Calculated properties

Crystal; Symmetry; Functional; Calculated smallest direct band-gap energy Eg,dir [eV]; Calculated Eg^SOC [eV]
Ba2 F1 N1; R3̄m, no. 166; HSE06; 1.85; 1.84